{"formula": "gaseous NHBr2", "case": "name: dibromoamine", "xc": "binary-encounter-Bethe (BEB) theory on Hartree-Fock orbitals with an ωB97M-V threshold", "remark": "not checked against measurements", "electron-impact total ionization cross section (TICS) at 10 eV [Å²]": 0.0205, "electron-impact total ionization cross section (TICS) at 12 eV [Å²]": 0.428, "electron-impact total ionization cross section (TICS) at 15 eV [Å²]": 1.87, "electron-impact total ionization cross section (TICS) at 20 eV [Å²]": 4.26, "electron-impact total ionization cross section (TICS) at 30 eV [Å²]": 7.28, "electron-impact total ionization cross section (TICS) at 50 eV [Å²]": 9.56}